Crystal & Space group & Method & Result \\
\hline
FeRh4Cu & P4/mmm & r²SCAN & average QTAIM atomic volume of Fe 10.2 Å³; average QTAIM atomic volume of Rh 14.6 Å³; average QTAIM atomic volume of Cu 10.7 Å³ \\
tetragonal La₂NiBi₄ & P-4m2 & r2SCAN+rVV10 & average QTAIM atomic volume of La 23.8 Å³; average QTAIM atomic volume of Ni 16.1 Å³; average QTAIM atomic volume of Bi 35.2 Å³ \\
rhombohedral Rh₃InSnS₂ & R-3m & r²SCAN & average QTAIM atomic volume of Rh 16.5 Å³; average QTAIM atomic volume of In 17.7 Å³; average QTAIM atomic volume of Sn 18.6 Å³; average QTAIM atomic volume of S 19.3 Å³ \\
monoclinic Ba₆RhN₂I₃ & C2/m & r2SCAN+rVV10 & average QTAIM atomic volume of Ba 28.4 Å³; average QTAIM atomic volume of Rh 36.1 Å³; average QTAIM atomic volume of N 22.2 Å³; average QTAIM atomic volume of I 47.9 Å³ \\
tetragonal Mg₂Zn₂In & P4/mbm & r²SCAN & average QTAIM atomic volume of Mg 7.5 Å³; average QTAIM atomic volume of Zn 26.1 Å³; average QTAIM atomic volume of In 30.5 Å³ \\
orthorhombic Y₆AuZn₂ & Immm & r²SCAN & average QTAIM atomic volume of Y 22.3 Å³; average QTAIM atomic volume of Au 43.6 Å³; average QTAIM atomic volume of Zn 29.9 Å³ \\
La6IrTe5 & C2/m & r2SCAN+rVV10 & average QTAIM atomic volume of La 24.2 Å³; average QTAIM atomic volume of Ir 38.2 Å³; average QTAIM atomic volume of Te 43.0 Å³ \\
monoclinic CoNi₄Rh₂Ir & P2/m & r²SCAN & average QTAIM atomic volume of Co 10.3 Å³; average QTAIM atomic volume of Ni 10.7 Å³; average QTAIM atomic volume of Rh 13.9 Å³; average QTAIM atomic volume of Ir 16.1 Å³ \\
hexagonal UAuSi & P-6m2 & r²SCAN & average QTAIM atomic volume of U 21.4 Å³; average QTAIM atomic volume of Au 24.5 Å³; average QTAIM atomic volume of Si 18.0 Å³ \\
monoclinic EuHfF₇ & P2₁ & r²SCAN & average QTAIM atomic volume of Eu 14.3 Å³; average QTAIM atomic volume of Hf 9.8 Å³; average QTAIM atomic volume of F 15.9 Å³ \\
trigonal ScZrCSe & P-3m1 & r²SCAN & average QTAIM atomic volume of Sc 10.2 Å³; average QTAIM atomic volume of Zr 13.0 Å³; average QTAIM atomic volume of C 17.3 Å³; average QTAIM atomic volume of Se 25.4 Å³ \\
monoclinic KInS₂ & C2/c & r2SCAN+rVV10 & average QTAIM atomic volume of K 21.7 Å³; average QTAIM atomic volume of In 18.7 Å³; average QTAIM atomic volume of S 35.3 Å³ \\
cubic ScHfPdPt & F-43m & r²SCAN & average QTAIM atomic volume of Sc 10.3 Å³; average QTAIM atomic volume of Hf 13.8 Å³; average QTAIM atomic volume of Pd 21.8 Å³; average QTAIM atomic volume of Pt 26.0 Å³ \\
rhombohedral Sc₂MgPd₄Al & R-3m & r²SCAN & average QTAIM atomic volume of Sc 10.2 Å³; average QTAIM atomic volume of Mg 5.8 Å³; average QTAIM atomic volume of Pd 23.8 Å³; average QTAIM atomic volume of Al 9.7 Å³ \\
orthorhombic Nb₁₂CuSn₃ & Pmmm & r²SCAN & average QTAIM atomic volume of Nb 17.3 Å³; average QTAIM atomic volume of Cu 16.3 Å³; average QTAIM atomic volume of Sn 22.1 Å³ \\
triclinic C₂₆H₂₂N₆ & P-1 & r2SCAN+rVV10 & average QTAIM atomic volume of C 9.7 Å³; average QTAIM atomic volume of H 6.3 Å³; average QTAIM atomic volume of N 13.8 Å³ \\